DFT results

Compound	Case	Method	Remark	Result
gas-phase dissociation BCl2(NHMe) → BCl(NHMe) + Cl	-	CCSD(T)//ωB97X-D3(BJ)	not checked against measurements	bond cleavage energy at 0 K 5.16 eV
unfunctionalized (10-10) face of ZnO in the wurtzite structure	Si atom (in C3H9Si; bonded to 3 C, and to O of the surface) of the adsorbed product of the step SiMe3(NMe2) → SiMe3* + NMe2*, adsorbed at an areal density of 0.75/nm²	r2SCAN ΔSCF on r2SCAN+rVV10 geometries	not checked against measurements; the product may have lower forms	binding-energy shift ΔE_B of the Si 2p3/2 level from that of Si bound to N and 3 C in gaseous (CH3)3SiN(CH3)2 0.48 eV; initial-state part of the Si 2p3/2 shift (relative to Si bonded to N and 3 C in gaseous SiMe3(NMe2)) 1.61 eV; final-state (screening) part of the Si 2p3/2 shift (relative to Si bonded to N and 3 C in gaseous SiMe3(NMe2)) -1.13 eV
O–Na pair (neutral atoms, isolated)	lowest-energy state found, classical scattering from the repulsive branch, as a function of c.m. collision energy	scalar-relativistic r2SCAN	not checked against measurements	elastic momentum-transfer cross section Q_m at 100 eV 1.66 Å²; elastic momentum-transfer cross section Q_m at 300 eV 0.868 Å²; elastic momentum-transfer cross section Q_m at 1000 eV 0.379 Å²; elastic momentum-transfer cross section Q_m at 3000 eV 0.140 Å²
Mn(MeCp)(CO)3 adsorbed on bare Cu(111)	non-dissociative adsorption, θ = 1.14 nm⁻²	r2SCAN+rVV10	this method missed its lab check	adsorption energy (negative if bound) -0.72 eV
GaMe3 adsorbed on bare anatase TiO2(101)	coverage 0.86 per nm², intact	rev-vdW-DF2//r2SCAN+rVV10	not checked against measurements	adsorption energy (negative if bound) -0.85 eV
O interstitial defect in a low-density amorphous InGaZnO4 network (5.53 g cm⁻³)	site whose q = 0 relaxed structure is a peroxide, In–O distances 2.29 and 2.29 Å to one O and 2.12, 2.22 and 2.31 Å to its partner	hybrid DFT (HSE06)	a learned potential made the glass; not checked against measurements, and a related check on crystals missed; a single hole may be bound too weakly; one site in one model	effective two-electron correlation energy (U_eff) -0.40 eV
interstitial molecular O2 in amorphous In-Ga-Zn-O with In:Ga:Zn of 2:1:1	at a site next to a void, relaxing in charge state 0 to triplet O2 with one O–In bond of 2.43 Å and the other O not bonded to any metal, Fermi level at the CBM, relative to O2 gas	hybrid DFT (HSE06)	a learned potential made the glass; not checked against measurements, and a related check on crystals missed; without dispersion; one site in one model	formation energy at charge 0 1.18 eV; formation energy at charge -1 0.34 eV; formation energy at charge -2 0.08 eV
Ag_Rh in RhAl(110) (Al/Rh-terminated, site depth 0.2 Å)	-	RPBE on rescaled rev-vdW-DF2 geometries	the same calculation in rev-vdW-DF2 missed its lab check on pure metals	substitution energy of Ag for Rh relative to bulk Ag and bulk Rh 1.10 eV; E_segr from a like site at 4.3 Å depth to this site (negative if exothermic) -1.43 eV
the reaction chd* → cyclo[CH2CHCHCHCHCH]* + H* on Mo(110) precovered with 10.7 H per nm²	1.12 nm² cell, chd: 1,3-cyclohexadiene	r2SCAN+rVV10//rev-vdW-DF2	the same calculation in rev-vdW-DF2 missed its lab check on clean surfaces' barriers	activation barrier relative to the adsorbed reactant 0.22 eV; transition-state energy relative to that on the clean surface, both referenced to the gas phase 0.33 eV
gas-phase reaction Cu(nacnac)(NMe3) → Cu(nacnac) + NMe3	nacnac: N,N'-dimethyl-2,4-pentanediiminato	a collision-limit estimate on CCSD(T)//PBE0-D3(BJ)	not checked against measurements	log10 k_∞ (s⁻¹), upper bound, 200 °C 8.7; log10 k_∞ (s⁻¹), upper bound, 300 °C 10.4; log10 k_∞ (s⁻¹), upper bound, 400 °C 11.6
Σ61 (650)[001] symmetric tilt grain boundary in fcc Ir	-	DFT (PBEsol)	the same calculation in r2SCAN missed its lab check	GBE (grain boundary energy) 1.535 J/m^2
C DB backed by three Si atoms near the 4H-SiC(0001)/Al2O3 interface	C-face (000-1) 4H-SiC under study at interface 2 with Al2O3, defect depth 1.1 Å in the 4H-SiC	hybrid DFT (HSE06)	one site in one model	net spin polarization N↑ − N↓ in charge state +1 0.00 Bohr magnetons; length of the shortest bond formed by the C atom, with Si, charge state +1 1.854 Å; intrinsic atomic orbital (IAO) partial charge of C in charge state +1 -0.60 e